- reaction AlH(CH3)2* → AlH(CH3)* + CH3* on Al-terminated γ-TiAl(110) precovered with 4.4 N(CH3)2 per nm², cell cross-section 1.37 nm^2: RPBE//rev-vdW-DF2 (remark: the layer rearranges into a higher form than its reference, and a lower one may exist; only an estimate, as no saddle converged; the clean surface's value is doubtful; further bonds break past the saddle) TS energy shift, covered minus clean surface, gas-referenced 1.96 eV